the reaction Ti(N(CH3)2)2Cl2(g) + 3 SiH2I2(g) → TiSi2(s) + 2 CH3NCH2(g) + SiCl2(g) + H2(g) + 6 HI(g) | CCSD(T) with measured sublimation enthalpies and rev-vdW-DF2's formation energy of the solid | heat of reaction at 298 K (ΔH): 7.21 eV
hydroxylated monoclinic ZrO2(001) (bridging OH density 7.5 nm⁻²), band of the bend of OH bonded to Hf and two Zr (the lower in wavenumber of 2 such; one mode per cell) at the reacting site after the step O-H* + HfCl4 → O-HfCl3* + HCl, 1.1 nm² cell | rev-vdW-DF2 (remark: not checked against measurements; the product may have lower forms; less sure, as it couples to atoms that were held) | out-of-plane IR intensity per cell: 1.2 km/mol
CH2CCHC(CH2)O on Al-terminated NiAl(100) | rev-vdW-DF2 | nearest-neighbour C_ads–Al_surf distance: 2.00 angstrom | nearest-neighbour O_ads–Al_surf distance: 1.84 angstrom | longest C-C bond length in the adsorbate: 1.47 angstrom | C–O bond length in the adsorbate: 1.32 angstrom
surface reaction cyclo[CCCHCHCHCH](ads) → cyclo[CCCCHCHCH](ads) + H(ads) on Ti5Si3(0001) with mixed Si/Ti termination | r2SCAN+rVV10//rev-vdW-DF2 (remark: the same calculation in rev-vdW-DF2 missed its lab check; run without spin, with rev-vdW-DF2's change with spin added; the program warned about an electronic state) | activation energy (Ea) relative to the adsorbed reactant state: 1.32 eV
copper dialuminide in I4/mcm, interstitial O paired with Cl sitting off-centre in the Al vacancy, θ phase structure, 96-site supercell, 5.88 Å apart, sharing no host neighbours, Cl beside 3 Al, O beside 4 Al | PBEsol on rescaled r2SCAN geometries (remark: not checked against measurements; the lone Cl has another site of nearly the same energy; may include binding to the vacancy beside Cl; may not be converged with the k-mesh) | binding energy (positive for attraction): 0.064 eV
amorphous indium-zinc oxide (1:5 In:Zn), O atom (bonded to 1 In and 3 Zn; to 2 In and 2 Zn without the defect; 2.61 Å from the defect) at interstitial H (charge -1; as H on metal; nearest metals In at 1.8 Å, Zn at 2.7 Å, In at 2.8 Å, Zn at 2.9 Å and Zn at 2.9 Å) | r2SCAN (remark: not checked against measurements; a learned potential made the glass; usually not the lowest form at this charge; includes a lasting rearrangement of the glass; without the cell's charged background, about 0.2 eV higher per unit of positive charge; with the core hole its sign may differ) | initial-state oxygen 1s core-electron binding energy minus its mean value in the film without defects: 0.07 eV | change in the atom's initial-state O 1s binding energy on introducing the defect: -0.01 eV
atomic I on Ni–Si-terminated NiSi(111) in the presence of 1.7 adsorbed CH2CHCH2 per nm², 1.16 nm² cell | rev-vdW-DF2 | nearest-neighbour I_ads–Si_surf distance: 2.53 angstrom
Si-N bond-breaking reaction in wet etching of silicon nitride by aqueous HF plus H3O⁺ (cluster model Si(OH)3-NHSi(NH2)3), 3 further explicit waters, etchant at 1 mol/L, its parts already together, associative path | LC-ωPBE-D3(BJ)/SMD//B3LYP-D4 (remark: this method missed its lab check) | ΔG of the reactant complex vs. separated reactants (25 °C): -47.2 kJ/mol | Gibbs energy of activation Δ‡G for TS1 measured from the isolated reactants (formation of the Si-F bond, 25 °C): -24.7 kJ/mol | Gibbs free energy at 25 °C of adduct intermediate Int1 referenced to the infinitely separated reactants: -33.8 kJ/mol | G(TS2) − G(separated reactants) for H transfer at 25 °C: -9.8 kJ/mol | relative Gibbs energy of the adduct INT2 (25 °C, separated reactants as zero): -61.3 kJ/mol | ΔG‡ for Si-N bond cleavage via TS3 measured from the separated reactants at 25 °C: -50.9 kJ/mol
hydroxylated (001) face of anatase-phase TiO2 bearing 4.7 terminal OH groups per square nanometer, O atom (in C4H8O; bonded to C, and to Ti of the surface; accepting an H bond from O) of reacted butanal (turned into C4H9O2 (with OH from the slab, on Ti)), coverage 0.78 per nm² | PBEsol ΔSCF on r2SCAN+rVV10 geometries (remark: not checked against measurements; the real surface's full reconstruction is left out; other products may be lower) | core-level O 1s binding-energy shift (relative to O bonded to C in gaseous butanal): -1.38 eV
B on Si's site with added H near the interface of Si3N4 on Si(001), 0.7 Å into the Si from interface 1 | HISS (remark: one site in one model; one charge is only metastable; includes a wider rearrangement of the stack; the same calculation in HSE06 missed its lab check) | ε(+2/0) − E_VBM, Si: -0.18 eV | ε(+1/0) − E_VBM, Si: -0.41 eV | ε(0/-1) − E_VBM, Si: 1.75 eV | ε(0/-2) − E_VBM, Si: 1.63 eV | ε(-1/-2) − E_VBM, Si: 1.51 eV
an interstitial N2 molecule in amorphous In-Ga oxide (In:Ga = 1:1) | HSE06 (relaxed in HSE06) (remark: a learned potential made the glass; not checked against measurements; a lower hop is often missed; one hop doesn't show how mobile it is) | spread (1σ) over sites adjacent to voids in the lowest barrier for an elementary N2 diffusion step at charge 0: 1.03 eV
Al3Nb in I4/mmm, interstitial H next to a vacancy of Nb, D022 structure | RPBE + defect scattering theory (remark: not checked against measurements; only the initial slope, as a whole at.% may add far less; may not be converged with the cell's size) | direction-averaged residual resistivity per atomic percent in the dilute limit: 74.4 μΩ cm per at.%
second intermediate in the aqueous cleavage of the Si-Si bond of SiF3-Si(SiH3)(GeH3)2 (a cluster model of SiGe) by OH⁻, 3 further explicit waters, etchant at 1 mol/L, associative path; at this point: with the bond broken and a new group on the center | B3LYP-D4/C-PCM | silicon–silicon separation along the bond to the leaving group: 4.202 angstrom | length of the new Si-O bond: 1.581 angstrom | angle subtended at the central atom by the added group and the leaving group: 78 degrees
Ta(CH3O)(NH2)/ε-TaN(10-11) (N-terminated surface) | r2SCAN+rVV10//rev-vdW-DF2 (remark: the same calculation in rev-vdW-DF2 missed its lab check) | E_f [Ta(s)/CH4(g)/H2O(g)/NH3(g)/H2(g) references]: -1.95 eV
α-aluminum oxide, defect pair of a Zn atom occupying an Al lattice site and interstitial H (Zn(Al)–H(i)), charge -1, spin 1/2, about C3 symmetry, nucleus: Al with 6 O at 1.85 to 1.98 Å, 3.68 Å from the atom with the most spin, mean of 3 alike | PBEsol on HSE06 geometries (remark: this charge is never the stable one) | ²⁷Al CQ: 1.96 MHz | integrated spin magnetization in the atom's Voronoi volume: 0.003 electrons
a-InGaZnO4 (cooling rate 270 K/ps), O atom (neighbours Ga at 1.90 Å (which has 5 O), Ga at 2.04 Å (5 O), In at 2.12 Å (6 O), In at 2.30 Å (6 O)), defect-free, quenched sample 7, 1 eV broadening, energy scale calibrated to ZnO's measured peak | r2SCAN with a full core hole (remark: such values missed their lab check; a learned potential made the glass) | E_onset (O K-edge, σ = 0.25 Mb): 532.30 eV | O K-edge XAS centroid (528–548 eV): 538.91 eV | E_peak (O K-edge XAS, peak 1 of 2): 534.0 eV | E_peak (O K-edge XAS, 2nd of 2 peaks): 540.8 eV
Si(110), with one H on each top Si atom, ordered monolayer of the alkyne C10H18 (Si-H* + R-C≡CH → Si-CH=CHR*, R = octyl) | rev-vdW-DF2 (remark: this kind of calculation missed its lab check) | grafting density that minimizes the energy per molecule (candidates 3.19 and 4.79): 3.19 molecules/nm²
zinc-blende GaAs in F-43m, Mg on Ga's site next to interstitial H, charge -1, spin 1/2, about Cs symmetry, nucleus: Ga with 4 As at 2.46 to 2.57 Å, 4.21 Å from the atom with the most spin | PBEsol on HSE06 geometries (remark: this charge is never the stable one; not fully relaxed) | integrated spin magnetization in the atom's Voronoi volume: 0.159 electrons
GaF3(01-12) surface with one added formula unit of GaF3, reaction Ga(NMe2)2* + F* + Ga(NMe2)3(g) → Ga(NMe2)3* + GaF(NMe2)2(g) at the added Ga atom (originally bonded to 6 F), 2.01 nm² cell | RPBE//r2SCAN+rVV10 (remark: not checked against measurements; a state may be metastable) | reaction energy of the ligand's uptake: 0.30 eV
amorphous gallium-zinc oxide (1:2 Ga:Zn), Zn atom (with a share of the trapped electrons; neighbours O at 1.96, 2.06 and 2.15 Å; nearest metal Ga at 2.43 Å; 6.21 Å from the defect) at interstitial H (charge -1; as a hydroxyl; nearest metals Ga at 2.3 Å, Zn at 2.4 Å, Zn at 2.6 Å, Zn at 2.7 Å and Zn at 3.0 Å) | HSE06 on r2SCAN geometries (remark: such values missed their lab check; a learned potential made the glass; metals trap two of the electrons, and in HSE06 such forms are almost never as stable as charge +1; includes a lasting rearrangement of the glass) | ⁶⁷Zn quadrupolar coupling constant C_Q: 26.9 MHz | η (EFG): 0.55
ZnEt2 adsorbed on fluorinated bixbyite Y2O3(111), with 9.3 F per nm², coverage 0.52 per nm², intact | r2SCAN+rVV10 (remark: not checked against measurements; one of several forms of this termination) | adsorption energy (negative if bound): -1.02 eV
protolysis reaction Co(CH2CHCH2)(CO)3(g) + (CH3)2NNH2(g) → Co(CH3N(CH3)NH)(CO)3(g) + CH3CHCH2(g) | PW6B95-D3(BJ)//ωB97X-D3(BJ) (remark: the same calculation in ωB97M-V missed its lab check on activation energies) | H(TS) − H(separated reactants) at 298 K on the singlet (S = 0) surface: 94.3 kJ/mol
β-Si3N4(0001) functionalized with NH2 at 6.0/nm² and NH at 6.0/nm², band of the antisymmetric N-H stretch of weakly hydrogen-bonded NH2 bonded to Hf and Si (one mode per cell) at the reacting site after the step N-H* + HfCl4 → N-HfCl3* + HCl, 1.5 nm² cell | PBEsol (remark: not checked against measurements; the product may have lower forms; rough, from few k-points) | IIR per cell (in-plane, x + y): 140 km/mol
transition state for the gas-phase protolysis reaction Ti(OH)Cl3 + H2O → Ti(OH)2Cl2 + HCl, singlet path | ωB97X-D3(BJ) | r(Ti–Cl) for the bond being broken: 2.76 angstrom | MBO of the breaking Ti–Cl bond: 0.43 | r(H–O) for the bond being broken: 1.28 angstrom | MBO of the breaking H–O bond: 0.32 | Ti-O distance (forming bond): 1.91 angstrom | BO_Mayer(Ti–O) of the forming bond: 0.74